Computed values

AlN8Si2Ti4 in No. 186 | r²SCAN | average volume per atom: 10.0 Å3/atom
Li2BaNb4O8 in P21/m | r²SCAN+rVV10 with independent particles and HSE06's gap, at long wavelengths | static birefringence Δn (IPA): 0.775 | zero-frequency IPA refractive index n(0): 2.77